Simulation summary

r2SCAN run on monoclinic HfF₄ (C2/c), (31-1) slab finished: surface energy σ = 0.5 J/m²
r²SCAN+U run on PtVO4 (Cmmm) finished: crystal density = 8.29 g cm⁻³, E_compound − E_competing phases = 6 meV per atom